DFT results

* Si3H (space group P-3m1), +2% biaxial strain in the (0001) plane, other dimensions held: rev-vdW-DF2 lowest optical phonon at the zone centre (negative if imaginary) 75.28 cm⁻¹